| Crystal | Symmetry | System | Functional | Remark | Result |
|---|---|---|---|---|---|
| CdAlSbSe | R3m | (11-20) surface, 6.5 Å film | r2SCAN+D4 | - | E$_{vac}$ − E$_{VBM}$ 5.48 eV |
| tetragonal Ca$_{3}$Y(001) slab | P4/nmm | 21.5 Å film | HISS | - | work function φ 2.83 eV |
| monoclinic Mn$_{2}$Fe$_{3}$Ni$_{2}$ | C2/m | - | DFT (r2SCAN) | not the ground state | theoretical bandgap 0.00 eV |
| trigonal HgZn$_{3}$S$_{3}$Te(11$\bar{2}$0) slab | P3m1 | 10.0 Å film | DFT (PBEsol) | - | surface energy per unit area 0.21 J/m^2 |